DFT results

## orthorhombic Mg3ZnO4 (Pmn21, #31)
HSE results
calculated band gap: 4.51 eV

## hexagonal ScNiSn (P-62m, #189)
r2SCAN, with independent particles results
film's extinction coefficient k at 365 nm: 2.99
film's refractive index n at 365 nm: 2.72

## orthorhombic Rb2SiP2 (Ibam, #72), temperature: 300, mass of: Rb, mass: 23.0
Boltzmann equation in r2SCAN+rVV10, with Rb's mass set to 23 results
mean lattice thermal conductivity at 300 K by the Boltzmann equation in r2SCAN, with one element's mass changed: 3.00 W/(m K)
lattice thermal conductivity in its best direction at 300 K by the Boltzmann equation in r2SCAN, with one element's mass changed: 5.83 W/(m K)
lattice thermal conductivity in its worst direction at 300 K by the Boltzmann equation in r2SCAN, with one element's mass changed: 1.37 W/(m K)
ratio of the best direction's lattice thermal conductivity to the worst's at 300 K by the Boltzmann equation in r2SCAN, with one element's mass changed: 4.24
mean lattice thermal conductivity with one isotope of each element at 300 K by the Boltzmann equation in r2SCAN, with one element's mass changed: 3.02 W/(m K)
mean width of the phonons, as a share of their frequency, at 300 K by the Boltzmann equation in r2SCAN, with one element's mass changed: 2.08 %

## monoclinic LiYSiO4 (P21/c, #14)
HSE results
electronic permittivity: 2.89
lowest optical vibration at Γ: 86 cm⁻¹
highest vibration at Γ, with the longitudinal shift: 1044 cm⁻¹

## cubic Mn3Ru (Fm-3m, #225)
r²SCAN results
volume: 14.0 Å³ per atom

## cryolite-type Na3CrF6
r²SCAN results
remark: the magnetic order is undecided
net magnetic moment: 0.30 μB per atom

## trigonal SrMg2Bi2 (P-3m1, #164)
r²SCAN results
formation energy: -0.76 eV per atom

## monoclinic SrPbO2 (P21/c, #14)
HSE results
calculated band gap: 2.27 eV